At the GW (G0W0 from r2SCAN) level, Sr4N2HCl (R-3m) shows a theoretical E_g (direct) of 2.944 eV.